Calculations on a neutral Hf vacancy (15-fold site) in Hf5AlSn2 (C2/c) (32-atom cell) with optB86b-vdW yield a density of states within about 0.4 eV of the Fermi level of 0.854 states/eV per atom.
With LDA, we obtain for CsBr3(11-20) surface (R-3m, no. 166) (16.0 Å thick film) an ionization energy of 6.43 eV.
Calculations on an isolated sheet of PbMn2Br6 (C2/m, no. 12) (layer count 1) with rVV10 yield an ionization energy of 6.21 eV.
Calculations on neutral Vac_{Cd} (site 1 of 6) in Cd2SeTe (Pmm2, no. 25) (24-atom simulation cell) with r2SCAN (remark: doubtful) yield a net spin moment of the cell of 0.121 μB and a largest spin moment on one atom of 0.072 μB.